DFT results

PBEsol predicts that Sn4Ge3Si5 in Cm (at 4 GPa) has a mean atomic volume of 25.1 Å³ per atom.
MACE-MPA-0 (machine-learned potential) gives Fe3RhN in Pm-3m, #221 a G_VRH of 75.08 GPa, an isotropic Young's modulus in the Voigt–Reuss–Hill (VRH) scheme of 192.9 GPa, a stiffness matrix element C11 of 236.0 GPa, a stiffness matrix element C12 of 106.4 GPa, a stiffness matrix element C44 of 82.83 GPa and a Poisson's ratio (Hill) of 0.285.
Stillinger-Weber (force field) predicts that ZnS in P3m1 (+2.4% uniaxial strain along [1-100], other dimensions held) has an E(ε) − E(0) of 3.526 meV/atom and a longitudinal stress in uniaxial tension (+) or compression (−) of 2.368 GPa.
LDA gives K4AlTaCl12 in R-3m, #166 a theoretical E_g^dir of 1.267 eV.
PET-OMat-S (machine-learned potential) predicts that TaAgAl2 in I4/mmm, #139 has a mean atomic volume of 16.8 Å³ per atom.
LDA gives CdSiSeTe2 in R3m, #160 a lowest ω_opt(Γ) (< 0 if imaginary) of 46.43 cm⁻¹.
PBE predicts that a freestanding sheet of NbWSO3 has a work function Φ of 6.46 eV.
PBE gives ordered MnSe0.5Te0.5 in P2/m, #10 (-1.5% uniaxial strain along [001]) a net magnetization of 0.00 μB per atom.
Measurements on P3N5 (amorphous) find a static permittivity of 4.4 (film, 298 K, plasma-deposited, independent of frequency). LDA gives gamma-triphosphorus pentanitride an ε(0) of 10.4.
Experiment gives unstrained AlSb (zincblende, F-43m) a bulk modulus of 58 GPa. PBE predicts that wurtzite aluminum antimonide in P6_3mc, #186 (on the lattice of GaSb) (remark: doubtful) has a bulk modulus B of 51 GPa.
Experiment gives unstrained CdSe (cadmoselite, wurtzite type, P63mc) a density of 5.66 g/cm³ (X-ray density). Experiment gives unstrained CdSe (hexagonal, P63mc) a = 4.3, c = 7.011 Å (297 K). PBEsol predicts that wurtzite cadmium selenide (-1.6% biaxial strain in the (11-20) plane) has a lattice parameter a of 4.277 angstrom, a cell parameter along the c axis of 6.918 angstrom, a mass density of 5.701 g/cm3, an average distance from each atom to its closest neighbor of 2.621 angstrom, a shortest Cd nearest-neighbour distance of 2.621 angstrom and a first-shell Cd bond distance (max.) of 2.630 angstrom.
GFN1-xTB (tight binding) predicts that In6P5Sb in Cm, #8 (-0.5% uniaxial strain along [100]) has an E(ε) − E(0) of 0.091 meV/atom and a longitudinal stress in uniaxial tension (+) or compression (−) of -0.215 GPa.
HSE06 predicts that ZrTi2O6 in C2, #5 (+1.5% biaxial strain in the (100) plane) has a theoretical band gap of 5.31 eV.
LDA predicts that spinel nickel germanate has a net magnetization of 0.57 μB per atom.
PBE gives ZnSiN2 in R3m (-2% biaxial strain in the (0001) plane) a mean atomic volume of 10.5 Å³ per atom.
r2SCAN+D4 gives CsCl-type ErZn (+1% uniaxial strain along [110]) a theoretical band gap of 0.00 eV.
PBE gives Au7Pd3Sn2Bi3 in P3m1 a mass density of 12.54 g/cm3, an average distance from each atom to its closest neighbor of 2.836 angstrom, a lattice parameter a of 4.610 angstrom, a cell parameter along the c axis of 18.43 angstrom and a mean first-shell distance at the Pd site of 2.939 angstrom.
LDA gives PbB2GeO6 in R-3, #148 (remark: doubtful: it includes the strain energy of another functional's geometry) a heat of formation of -2.26 eV/atom.
PBE gives OsAl2 in I4/mmm (+1.6% biaxial strain in the (001) plane) a mean atomic volume of 14.4 Å³ per atom.
PBEsol gives ordered Ga0.75Al0.25N in P3m1, #156 (+1% biaxial strain in the (10-10) plane) a cell parameter along the c axis of 10.39 angstrom, a mass density of 5.366 g/cm3, an average distance from each atom to its closest neighbor of 1.931 angstrom, a shortest Al nearest-neighbour distance of 1.909 angstrom, a first-shell Al bond distance (max.) of 1.924 angstrom and a relative change in the (10-10) interplanar spacing of -0.626 %.
r2SCAN gives La2ScTiO6 in P4/mmm, #123 (remark: doubtful) a maximum local spin moment of 0.536 Bohr magnetons.
LDA gives VNbO4 in I-4m2, #119 (+1% biaxial strain in the (001) plane) a theoretical band gap of 0.00 eV.
AM05 gives SnS2 in I-42d a CBM effective mass of 0.31 m_e.
PET-OMAD-S (machine-learned potential) predicts that Ga2BAl3N6 in P31m, #157 (+1% biaxial strain in the (0001) plane) has a mean atomic volume of 10.0 Å³ per atom.